Ge2S3Se in P3m1 by rev-vdW-DF2 => volume 20.5 Å³/atom
half-Heusler HfNiSi, ε_biax = +1.5% in the (001) plane by GGA-PBE => volume 16.6 Å³/atom